DFT results

Crystal; Space group; Method; Lowest optical phonon at the zone centre (negative if imaginary) [cm⁻¹]
ScZnInO₄; R3m, no. 160; SevenNet-l3i5+D3(BJ) (machine-learned potential); 77.50